Computed values

## trigonal praseodymium oxysulfide (Pr2O2S) in P-3m1, #164, ε_biax = +1.5% in the (11-20) plane, all other strains zero
r2SCAN meta-GGA results
magnetization M: 0.80 μB per atom

## orthorhombic Ca3LaSe4 in Cmmm, #65
LAK results
theoretical VBM–CBM gap: 0.00 eV

## orthorhombic MnFe14Al in Cmmm, #65
DFT (PBEsol) results
density of states within about 0.4 eV of the Fermi energy: 1.043 states/eV per atom
spin polarisation near the Fermi level: 25.22 %
largest local spin magnetic moment μ_spin: 2.188 Bohr magnetons

## Cd4SnO5 in I4
MACE-MPA-0 (machine-learned potential) results
cell volume per atom: 14.3 Å³/atom

## rhombohedral Ba2LaTaO6 in R-3, #148, ε_biax = -1.5% in the (11-20) plane, all other strains zero
r2SCAN meta-GGA results
remark: doubtful: the cells may differ in a second way, such as a distortion that only some of them made, so their differences needn't come from the stated change
theoretical VBM–CBM gap: 4.18 eV

## hexagonal HfRuSi in P-62m, #189
DFT-LDA results
theoretical VBM–CBM gap: 0.00 eV

## monoclinic Au2Co2TeO6 in C2/m, #12, +4.5% (010) biaxial strain
OFR2 results
magnetization M: 0.54 μB per atom

## orthorhombic NbMoSe4 in Amm2, #38
r2SCAN meta-GGA results
density of states within about 0.4 eV of the Fermi energy: 0.394 states/eV per atom

## Ag2MgGeSe2Te2 in P1
DFT (PBEsol) results
ΔE_f: -0.23 eV/atom

## orthorhombic MnFe2Si3 in Cmmm, #65
r2SCAN meta-GGA results
density of states within about 0.2 eV of the Fermi energy: 0.428 states/eV per atom
spin polarisation near the Fermi level: -41.67 %
largest local spin magnetic moment μ_spin: 2.067 Bohr magnetons
orbital moment of the most magnetic element: 0.011 Bohr magnetons

## monoclinic Mg4Cu2S5O in C2/m, #12
HSE06 hybrid DFT results
remark: doubtful: it includes the strain energy of another functional's geometry
ΔE_f: -0.97 eV/atom

## Al4PAsSb2 in Cm, +1.5% uniaxial strain along [001]
mBJ results
remark: doubtful
electron effective mass m*: 0.39 mₑ

## cubic TiNi4Au in F-43m, #216
EAM (force field) results
cell volume per atom: 13.0 Å³/atom

## rhombohedral PdNi6 in R-3m, #166
r2SCAN meta-GGA results
cell volume per atom: 11.3 Å³/atom

## monoclinic C30H18 in P2_1/c, #14, at 2 GPa
HSE06+D3 results
theoretical minimum direct band gap: 3.136 eV
harmonic mean of the directional hole effective masses: 1.033 mₑ

## rhombohedral Mg4ZnTe5 in R3m, #160
PET-OMAD-S (machine-learned potential) results
polycrystalline shear modulus in the Voigt-Reuss-Hill approximation: 11.05 GPa
aggregate Young's modulus Y (VRH): 30.10 GPa
C11: 53.14 GPa
C12: 28.49 GPa
C13: 24.91 GPa
C33: 64.74 GPa

## trigonal Ag8Li in P-3m1, #164
SG4 results
ΔE_f: -0.03 eV/atom

## Fe2TlTe3 in Cmcm
MACE-MPA-0 (machine-learned potential) results
ΔE_f: -0.08 eV/atom

## URe2 in Fd-3m
WC results
density of states within about 0.2 eV of the Fermi energy: 2.128 states/eV per atom
spin polarisation near the Fermi level: 26.85 %
largest local spin magnetic moment μ_spin: 0.633 Bohr magnetons

## orthorhombic indium oxide (In2O3) in Cmc2_1, #36, -3% (001) biaxial strain
HSE06 hybrid DFT results
theoretical VBM–CBM gap: 2.80 eV
observed: unstrained In2O3 (Ia-3): band gap 2.72 eV (single crystal, indirect, optical absorption)

## monoclinic YCu2BiO2Se2 in Cm, #8
SevenNet-0 (machine-learned potential) results
compression modulus: 76 GPa

## rhombohedral KRuBi2O6 in R3, #146
DFT (PBEsol) results
cell parameter a: 5.766 Å
unit-cell parameter c: 15.64 Å
density: 7.235 g/cc
mean NN distance: 2.083 Å
shortest Bi–neighbor distance in the first coordination shell: 2.226 Å
longest Bi bond length in the first coordination shell: 2.440 Å

## orthorhombic IrRh3Pt12 in Imm2, #44
DFT (PBEsol) results
ΔE_f: 0.31 eV/atom

## monoclinic MnSnSe4 in P2/m, #10, AFM ↑↓↑↓
DFT-LDA results
remark: doubtful
energy relative to the solution from a ferromagnetic initial guess: 49.42 meV per Mn atom

## orthorhombic Ge2SeTe in Pmn2_1, #31, ε_biax = +2.4% in the (010) plane, all other strains zero
GLLB-SC results
harmonic mean of the directional hole effective masses: 0.371 mₑ

## orthorhombic MoRu2Co in Cmcm, #63
DFT (PBEsol) results
ΔE_f: -0.09 eV/atom

## AlGa3O6 in R3
r2SCAN meta-GGA results
cell parameter a: 4.938 Å
unit-cell parameter c: 13.35 Å
density: 5.871 g/cc
mean NN distance: 1.905 Å
shortest Al–neighbor distance in the first coordination shell: 1.876 Å
longest Al bond length in the first coordination shell: 1.965 Å

## rock-salt cadmium selenide, ε_[001] = -0.75%, uniaxial
r2SCAN meta-GGA results
density: 6.920 g/cc
mean NN distance: 2.824 Å
shortest Cd–neighbor distance in the first coordination shell: 2.824 Å
longest Cd bond length in the first coordination shell: 2.851 Å
average transverse strain: 0.209 %
observed: unstrained CdSe (cadmoselite, wurtzite type, P63mc): density 5.66 g/cm³ (X-ray density)

## orthorhombic CrFeH in Pmma, #51
r2SCAN meta-GGA results
longest Cr bond length in the first coordination shell: 1.858 Å

## C2Si3 in Imma, at 1.5 GPa
MEAM (force field) results
remark: doubtful: it relaxed to a cell whose proportions differ from the given one's by over 8%
cell volume per atom: 12.5 Å³/atom

## hexagonal BaSn5 in P6/mmm, #191
r2SCAN+rVV10 results
theoretical VBM–CBM gap: 0.00 eV
observed: band gap 0 eV (hP6-BaSn5 type, a metal, no gap)

## SiCl4 in I-43m, at 1.5 GPa
SevenNet-l3i5+D3(BJ) (machine-learned potential) results
cell volume per atom: 28.2 Å³/atom